When an O atom (bonded to 2 In and 2 Zn; 2.87 Å from the defect) at an O vacancy holding one H (charge +1; as H on metal; the missing O was bonded to 2 In and 1 Zn; nearest metals In at 2.0 Å, In at 2.1 Å, Zn at 2.2 Å, Zn at 3.1 Å and Ga at 3.2 Å) in low-density amorphous InGaZnO$_4$ (5.24 g/cm³) is calculated with HSE06 on r2SCAN geometries (remark: such values missed their lab check; a learned potential made the glass), the quadrupole coupling C_Q of ¹⁷O is -1.76 MHz.
When an O atom (bonded to 2 In and 2 Zn; 2.69 Å from the defect) at interstitial H (charge +1; as a hydroxyl; nearest metals Ga at 2.4 Å, Zn at 2.5 Å, Zn at 2.6 Å, Zn at 2.8 Å and Ga at 2.9 Å) in amorphous In-Ga-Zn oxide (In:Ga:Zn = 1:1:2) is calculated with r2SCAN (remark: such values missed their lab check; a learned potential made the glass), the quadrupole coupling C_Q of ¹⁷O is -1.88 MHz and the field-gradient asymmetry η is 0.70.
We ran r2SCAN on an O atom (bonded to 2 In and 2 Zn; 3.20 Å from the defect) at an O vacancy holding one H (charge -1; as H on metal; the missing O was bonded to 3 In and 1 Zn; nearest metals In at 1.7 Å, In at 2.3 Å, In at 2.5 Å, In at 2.5 Å and Zn at 3.5 Å) in amorphous In-Zn oxide (In:Zn = 1:1) (remark: such values missed their lab check; a learned potential made the glass; it may ionize in a larger cell; metals trap two of the electrons, and in HSE06 such forms are almost never as stable as charge +1; the sign means little, as η is near 1) and found that its quadrupole coupling C_Q of ¹⁷O is -1.82 MHz and its field-gradient asymmetry η is 0.97.
When an O atom (bonded to 2 In and 1 Ga at 1.90 to 2.14 Å) in In-Ga-Zn oxide (amorphous, 5:1:3 metal atomic ratio) (pristine, quenched model 3) is calculated with HSE06 on r2SCAN geometries (remark: such values missed their lab check; a learned potential made the glass), the quadrupole coupling C_Q of ¹⁷O is -4.04 MHz.
When an O atom (bonded to 1 In, 1 Ga and 2 Zn at 1.83 to 2.52 Å) in amorphous In-Ga-Zn oxide (In:Ga:Zn = 3:1:2) (defect-free, quenched sample 4) is calculated with HSE06 on r2SCAN geometries (remark: such values missed their lab check; a learned potential made the glass), the quadrupole coupling C_Q of ¹⁷O is 2.69 MHz.
When an O atom (bonded to 1 In, 1 Ga and 1 Zn at 1.86 to 2.07 Å) in In-Ga-Zn oxide (amorphous, 1:3:2 metal atomic ratio) (pristine, quenched model 3) is calculated with r2SCAN (remark: such values missed their lab check; a learned potential made the glass), the quadrupole coupling C_Q of ¹⁷O is 5.97 MHz and the field-gradient asymmetry η is 0.04.
When an O atom (bonded to 3 Ga; 2.49 Å from the defect) at interstitial H (charge -1; as H on metal; nearest metals Ga at 1.6 Å, Ga at 2.1 Å, Ga at 2.8 Å, Ga at 2.8 Å and Ga at 3.5 Å) in a-Ga$_2$O$_3$ is calculated with r2SCAN (remark: such values missed their lab check; a learned potential made the glass; usually not the lowest form at this charge), the quadrupole coupling C_Q of ¹⁷O is 6.50 MHz and the field-gradient asymmetry η is 0.24.
We ran LAK on r2SCAN geometries on an O atom (bonded to 2 In, 1 Ga and 1 Zn; 3.72 Å from the defect) at an O vacancy (charge +2; the missing O was bonded to 3 In and 1 Zn; nearest metals In at 2.2 Å, In at 2.2 Å, In at 2.4 Å, Zn at 2.9 Å and In at 3.6 Å) in In-Ga-Zn oxide (amorphous, 2:1:1 metal atomic ratio) (remark: such values missed their lab check; a learned potential made the glass; includes a lasting rearrangement of the glass) and found that its quadrupole coupling C_Q of ¹⁷O is 1.22 MHz.
We ran LAK on r2SCAN geometries on an O atom (bonded to 3 In and 1 Zn at 2.05 to 2.35 Å) in a-InZnO (In:Zn = 5:1) (pristine, quenched model 1) (remark: such values missed their lab check; a learned potential made the glass; the sign means little, as η is near 1) and found that its quadrupole coupling C_Q of ¹⁷O is 3.28 MHz.
We ran r2SCAN on an O atom (bonded to 1 Ga and 3 Zn at 1.88 to 2.25 Å) in In-Ga-Zn oxide (amorphous, 1:3:6 metal atomic ratio) (pristine, quenched model 2) (remark: such values missed their lab check; a learned potential made the glass; the sign means little, as η is near 1) and found that its quadrupole coupling C_Q of ¹⁷O is 2.91 MHz and its field-gradient asymmetry η is 0.96.